{"compound": "Cu3Al", "space_group": "Pmmn", "system": "interstitial Cu, with the a axis shorter than b", "method": "RPBE + defect scattering theory", "remark": "not checked against measurements; may not be converged with the cell's size; a host atom left its site as it relaxed; another form has nearly the same energy", "residual resistivity in the dilute limit (averaged over directions) [μΩ cm per at.%]": 5.43}
{"compound": "Al₃Ni", "space_group": "Pnma", "system": "Cl-for-Al substitution, the 4c Al site", "method": "PBEsol + defect scattering theory", "remark": "not checked against measurements", "residual resistivity in the dilute limit (averaged over directions) [μΩ cm per at.%]": 35.6}